With rev-vdW-DF2, we obtain for a substitutional Mg atom in the top layer of Ir(100) (remark: this method missed its lab check on pure metals; the real surface reconstructs, unlike this one) a substitutional formation energy E_form (Mg supplied by solid magnesium, Ir removed to solid iridium) of -1.67 eV and a segregation energy relative to the equivalent site 3.8 Å below the surface (negative if this site is favored) of -1.12 eV.

With PBE0-D3(BJ)//ωB97X-D3(BJ), we obtain for the gas-phase silylation Si(OCH3)4 + SiH4 → CH3OSi(OCH3)(SiH3)OCH3 + CH3OH (remark: not checked against measurements) a H(products) − H(reactants) at 298 K of 119.4 kJ/mol.